Within r²SCAN+rVV10, Ta adatom on freestanding h-BN (monolayer) with a four-atom pore, made by removing one N and its three neighbours, with each of the 6 rim atoms capped by a single H (adsorbed state, 74-atom supercell of the sheet) is found to have a highest occupied level relative to vacuum on the atom side of -3.88 eV and an ε_LUMO relative to E_vac on the atom's side of -2.47 eV.
Pmn21-HfO2 (polar orthorhombic) as a freestanding (110) slab 5 cation layers thick (indexed using lattice constants 3.4 × 5.1 × 3.8 Å, uncoated, variable-cell relaxation in plane, as-cut area basis) was studied in r²SCAN+rVV10 (remark: not checked against measurements; the film left that phase as it relaxed, and what it became depends on the search), where its interlayer spacing between cation layers 1 and 2 (numbered from the surface, averaged over both faces) equals 3.000 Å and its interlayer spacing between cation layers 2 and 3 (numbered from the surface, averaged over both faces) equals 3.080 Å.
The reaction [C2H3O2]* + MoCl5 → Cl* + [C2H3O2]MoCl4* at a full inhibitor layer of acetic acid (bound by AcOH → C2H3O2* + ½ H2; 6.8 per nm²) on clean Co(0001) surface (simulation cell cross-section 1.47 nm²) was studied in rev-vdW-DF2//r²SCAN+rVV10 (remark: not checked against measurements; a chelated product may be lower; a product has no bond to the surface, and might desorb), where its reaction energy from the separated reactants to the adsorbed products equals -1.74 eV.
Within r²SCAN+rVV10//rev-vdW-DF2, N2H4* → 2 NH2* on Cp-precovered Mo(110) (2.3 Cp/nm²) (cell cross-section 1.75 nm^2) (remark: the same calculation in rev-vdW-DF2 missed its lab check on clean surfaces' barriers; the clean surface's cell may differ in width) is found to have a ΔE_a,app (covered − clean), with gas-phase reference states of 0.43 eV.
An In atom (neighbours O at 2.13, 2.15, 2.16, 2.17, 2.21 and 2.56 Å; nearest metal Ga at 3.03 Å; 4.56 Å from the defect) at an O vacancy (charge +1; the missing O was bonded to 1 In, 1 Ga and 1 Zn; nearest metals Ga at 1.6 Å, In at 2.3 Å, Zn at 2.6 Å, Ga at 3.4 Å and Zn at 3.5 Å) in a-In–Ga–Zn–O with cation ratio In:Ga:Zn = 2:1:1 was studied in LAK on r²SCAN geometries (remark: a learned potential made the glass; this form is never the stable one in HSE06), where its s-orbital spin population in the atom's PAW sphere equals 0.001 electrons, its p-electron spin moment of the atom within its PAW sphere equals 0.000 electrons and its d contribution to the atomic spin moment inside the PAW sphere equals 0.000 electrons.
the gas-phase ion-pair process e⁻ + WCl5(SH) → WCl5⁺ + SH⁻ + e⁻ was studied in ωB97M-V//ωB97X-D3(BJ) (remark: not checked against measurements), where its thermodynamic threshold (T = 0 K) equals 7.68 eV.
Within r²SCAN+rVV10, vacancy-compensated Sc-doped Pca2₁ Hf0.5Zr0.5O2, Sc on 6.25% of cation sites and vacancies on 1.56% of O sites ((111) thin film, in-plane biaxial strain +3%, one Hf15Zr15Sc2O63 quasirandom supercell, homogeneous ferroelectric switching along the Pbcm path in which O²⁻ penetrates the cation planes) (remark: this method missed its lab check; real films switch at far lower fields) is found to have a forward-switching intrinsic E_c, from the steepest gradient of the energy–polarization path of 17.3 MV/cm and an intrinsic coercive field from the maximum slope of the switching path, backward of 17.8 MV/cm.
The chlorine–nitrogen complex (ClO–NO) in monoclinic ZrO2 (most stable geometry for each charge state) was studied in HSE06 (remark: not checked against measurements), where its ΔE^f (q = 0, hydrostatic, ΔV/V_0 = -1.5%) equals 102 meV, its ΔE^f (q = 0, hydrostatic, ΔV/V_0 = +1.5%) equals -130 meV, its formation energy at -2% (001) biaxial strain relative to the unstrained crystal, q = 0 equals 596 meV, its formation energy at +2% (001) biaxial strain relative to the unstrained crystal, q = 0 equals -495 meV, its strain-induced shift in formation energy for charge state q = 0, uniaxial stress along [100], ε = -1% equals 24 meV and its strain-induced shift in formation energy for charge state q = 0, uniaxial stress along [100], ε = +1% equals -31 meV.
SiF3I on Ni-terminated δ-Ni2Si(100), axes b < a < c was studied in optB88-vdW//rev-vdW-DF2 (remark: the same calculation in rev-vdW-DF2 missed its lab check on binding energies), where its ΔG of adsorption at 200 °C and a pressure of 10 Pa, harmonic adsorbate model equals 0.40 eV, its ΔG of adsorption at 300 °C and a pressure of 10 Pa, harmonic adsorbate model equals 0.64 eV and its ΔG of adsorption at 400 °C and a pressure of 10 Pa, harmonic adsorbate model equals 0.88 eV.
A P atom (in ClP; bonded to Cl, and to 3 Ir of the surface) of reacted PCl3 (split into ClP (on Ir) and 2 × Cl (on Ir)) on clean Ir(111) surface (0.98 nm⁻² coverage) was studied in PBEsol ΔSCF on r²SCAN+rVV10 geometries (remark: not checked against measurements; other products may be lower), where its XPS chemical shift of P 2p3/2 vs. P bonded to 3 Cl in PCl3(g) (adsorbate-free surface work function added) equals -3.92 eV.
CsCl-type IrAl(110) with one adsorbed Ti atom per cell (101 Å² surface cell) was studied in LAK + Boltzmann transport (remark: the same calculation in r2SCAN missed its lab check on pure metals; a wider cell would probably scatter more), where its fraction of drift momentum lost in surface scattering, 1 - p (0 if specular) equals 0.330, its resistivity size-effect coefficient per surface, Δρ × t, thick-film limit, average over current directions equals 16.10 μΩ cm nm, its (ρ_film − ρ_0)·t/2 for a thick film with two identical surfaces, j ∥ [001] equals 5.71 μΩ cm nm, its (ρ_film − ρ_0)·t/2 for a thick film with two identical surfaces, j ∥ [1-10] equals 26.81 μΩ cm nm, its diffuse electron scattering cross section per defect equals 4.6 Å² and its increase in ρt over the clean surface, normalized to 1 defect per nm² equals 2.22 μΩ cm nm.
Within transition-state theory with Eckart tunneling on CCSD(T)//ωB97X-D3(BJ), the gas-phase ligand-exchange reaction of MoO2F2 with SiH3N(CH3)2 to form MoO2(N(CH3)2)F and SiH3F (remark: not checked against measurements; overstated, as the saddle lies below the reactants; its basis overbinds saddles with such heavy atoms, so the barrier is probably too low) is found to have a common logarithm of the high-pressure limiting rate coefficient in cm³ molecule⁻¹ s⁻¹ at 100 °C of -10.7, a common logarithm of the high-pressure limiting rate coefficient in cm³ molecule⁻¹ s⁻¹ at 200 °C of -11.8, a common logarithm of the high-pressure limiting rate coefficient in cm³ molecule⁻¹ s⁻¹ at 300 °C of -12.5 and a common logarithm of the high-pressure limiting rate coefficient in cm³ molecule⁻¹ s⁻¹ at 400 °C of -13.0.
adsorption system of HBr on hydroxylated Y2O3(111) (bixbyite), 3.1 bridging OH nm^-2 (coverage 0.52 per nm², reacted: split into Br (on Y) and H (on O), 1 Br-H bond opened) was studied in r²SCAN+rVV10 (remark: not checked against measurements; other products may be lower), where its reactive adsorption energy relative to the gas-phase molecule (negative = exothermic) equals -3.07 eV.
Within PBE0-D3(BJ), the gas-phase reaction LaCp3(NHMe2) → LaCp3 + HNMe2 (remark: not checked against measurements) is found to have a bond dissociation enthalpy at 298 K of 78.9 kJ mol⁻¹ and an entropy of reaction at 298 K and 1 bar of 165 J/(mol K).
the gas-phase dissociative electron attachment e⁻ + ZrCp(NMe2)3 → Zr(NMe2)3⁻ + Cp was studied in r²SCAN-D4//ωB97X-D3(BJ) (remark: not checked against measurements), where its thermodynamic threshold (T = 0 K) equals 3.81 eV.
The reaction 1/2 I2(g) → I(surface) on I/Al(111) with 10.9 I atoms nm⁻² adsorbed on the originally clean surface (0.83 nm^2 surface supercell) was studied in RPBE//r²SCAN+rVV10 (remark: r2SCAN+rVV10 missed its lab check; a rebuilt layer, which a real surface needn't reach), where its coverage-averaged reaction energy, 0 → this coverage equals -0.70 eV and its avg. reaction energy, initial coverage 7.3 nm⁻², final coverage as stated equals -0.18 eV.
gaseous WHF3 (name: trifluorohydridotungsten) was studied in r²SCAN-D4//ωB97X-D3(BJ) (remark: not checked against measurements; a ground state's spin is unsure), where its adiabatic electron affinity (AEA) equals 1.29 eV and its vertical photodetachment energy of the anion equals 2.31 eV.
the loss of H⁺ from [Co(C6H5O2)(H2O)4]⁺ to give [Co(C6H4O2)(H2O)4] in water (ligand, in any protonation state: catecholate) was studied in ωB97M-V/C-PCM//B3LYP-D4 with no outer waters and a literature proton hydration energy (remark: the same calculation in ωB97M-V/SMD missed its lab check), where its pKa value at 25 °C equals 6.6.
the elementary step CH2C(C)C(CH2)CH2* + * → CH2C(C)C(CH)CH2* + H* on Ru(10-15) was studied in optB88-vdW//rev-vdW-DF2 (remark: the same calculation in rev-vdW-DF2 missed its lab check), where its activation barrier relative to the adsorbed reactant equals 1.00 eV.
Within r²SCAN+rVV10, wurtzite AlN with Y on 33.3% of the cation sites (stress-free, one quasi-random Al32Y16N48 cell, single domain) (remark: this method missed its lab check) is found to have a d33 piezoelectric coefficient of 17.3 pm/V, a d31 piezoelectric coefficient of -7.5 pm/V, a d15 piezoelectric coefficient of -5.7 pm/V and a d33,f with in-plane substrate clamping, along c of 9.25 pm/V.
cubic InP [F-43m, No. 216] (stretched along [111] with all other stress components relaxed to a constant 4 GPa hydrostatic pressure, stress and strain in excess of their hydrostatic values) was studied in r²SCAN, where its lateral strain normal to both the tensile axis and [1-10] at 15% elongation equals -2.9 %.
polar orthorhombic (Pca21) Hf0.5Zr0.5O2 with Ge on 3.12% of the cation sites and uncompensated vacancies on 3.12% of the O sites (stress-free, one quasi-random Zr16Hf15GeO62 cell, single domain, axis 1 the long one and 3 along the polarization as counted from fluorite) was studied in r²SCAN+rVV10 (remark: not checked against measurements), where its piezoelectric constant e33 equals -1.54 C m⁻², its piezoelectric constant e31 equals -1.56 C m⁻², its piezoelectric constant e32 equals -1.78 C m⁻², its piezoelectric constant e15 equals -0.23 C m⁻² and its piezoelectric constant e24 equals 0.67 C m⁻².
rocksalt-structured AlN with substitutional Hf (18.8% of cation sites) and charge-compensating cation vacancies (6.25% of cation sites) (0 GPa, Al36Hf9N48 quasirandom supercell, single configuration) was studied in PBEsol (remark: not checked against measurements), where its a lattice parameter equals 4.177 Å.
cleavage of hydrogen from surface-bound CH3C(CH3)N, with CH3C(CH2)N and H both staying adsorbed, on CoSi2(111) terminated by silicon was studied in r²SCAN+rVV10//rev-vdW-DF2 (remark: not checked against measurements), where its ΔE_rxn (species adsorbed separately) equals -0.17 eV.
Interstitial iron (Fe_i) in rutile SnO2 (growth conditions chosen to minimise the dopant's formation energy, Fe chemical potential -0.11 eV referenced to the element) was studied in r²SCAN with HSE06 band edges (remark: a lower state may be missing; an unsure finite-size correction; not checked against measurements), where its defect formation energy at the valence band maximum (q = +4) equals -5.23 eV, its defect formation energy at the valence band maximum (q = +3) equals -4.83 eV and its formation energy with the Fermi level at midgap equals -0.55 eV.
Within rev-vdW-DF2, an ordered monolayer of the silanetriol C12H12O3Si (O-H* + R-Si(OH)3 → O-Si(OH)2R* + H2O, R = biphenyl-4-yl) on α-cristobalite SiO2(101) (4.9 single silanols/nm²) (remark: not checked against measurements; the silanes aren't cross-linked; a small difference, which magnifies errors; at one density or more, includes a rearrangement of the surface) is found to have an energy change per molecule added on taking the packing density from 2.45 to 4.90 per nm² (negative if energy is released) of -0.7 eV.
nickeline (NiAs) was studied in HSE06 (remark: not checked against measurements; the lattice has imaginary phonons at 295 K in one or more functionals), where its (ρ₀λ)_a, constant mean free path equals 9.39 ×10⁻¹⁶ Ω m², its ρ₀λ product along c (constant mean free path approximation) equals 8.60 ×10⁻¹⁶ Ω m² and its direction-averaged ρ₀λ product (constant mean free path approximation) equals 9.11 ×10⁻¹⁶ Ω m².
a free pair of neutral beryllium and xenon atoms (most stable electronic state found, E = 0 for the dissociated atoms) was studied in scalar-relativistic MP2 (remark: not checked against measurements; less sure, as one determinant describes the pair poorly), where its interaction energy at a separation of 0.5 Å equals 513.0 eV.
Within HSE06, interstitial O in amorphous In-Ga-Zn-O with an In:Ga:Zn atomic ratio of 1:1:4 (at a site where it rests at charge 0 as a peroxide ion, with O bonded to Ga at 1.87 Å, Zn at 2.01 Å, and O bonded to In at 2.10 Å, Ga at 2.16 Å, Fermi level at the conduction band minimum, against ½O2) (remark: a learned potential made the glass; not checked against measurements, and a related check on crystals missed; one site in one model; includes a lasting rearrangement of the glass) is found to have an E_form, charge state 0 of 1.27 eV and an E_form, charge state -2 of -1.94 eV.
Within rev-vdW-DF2, Ni(111) with adsorbed CH3N(CH2)NH2 is found to have a minimum bond length from adsorbed-species carbon to surface nickel of 1.95 Å, a minimum bond length from adsorbed-species nitrogen to surface nickel of 2.01 Å, a longest carbon-nitrogen bond length in the adsorbate of 1.48 Å and an internal N-N bond length of the adsorbate of 1.46 Å.
The initial uptake of tricarbonyl(1,3-cyclohexadiene)ruthenium after the inhibitor butanal (100 Pa; a full layer wherever it stays) on bare TiN(100) versus amorphous SiO2 with 4.1 OH per nm² (precursor at 10 Pa) was studied in transition-state theory on rev-vdW-DF2//r²SCAN+rVV10 (no better than guessing on published processes) (remark: this method missed its lab check on sticking probabilities; first steps on ideal surfaces, not a film's selectivity; one patch of a glass that a learned potential made; the limits are for a further step that takes 1 s or no time; the slab has a lower form; this approach missed its lab check on selectivity; uptake on SiO2 may be too low; uptake on TiN(100) may be too low), where its lower-bound log₁₀ uptake-rate ratio, TiN(100)/SiO2, at 150 °C equals -55.9, its lower-bound log₁₀ uptake-rate ratio, TiN(100)/SiO2, at 250 °C equals -45.4, its lower-bound log₁₀ uptake-rate ratio, TiN(100)/SiO2, at 350 °C equals -38.3, its upper estimate of the log10 relative uptake rate, TiN (100) versus SiO2, at 150 °C equals -46.5, its upper estimate of the log10 relative uptake rate, TiN (100) versus SiO2, at 250 °C equals -36.0 and its upper estimate of the log10 relative uptake rate, TiN (100) versus SiO2, at 350 °C equals -30.7.
Within B3LYP-D4/C-PCM, the second transition state in the aqueous cleavage of the Si-Si bond of Si(SiH3)(OH)2-SiH3 (a cluster model of silicon) by OH⁻ (3 further explicit waters, etchant at 1 mol/L, associative path; at this point: Si-Si breaks) is found to have a silicon–silicon separation along the bond to the leaving group of 2.676 Å and an abs(ν_imag) of 67 cm-1.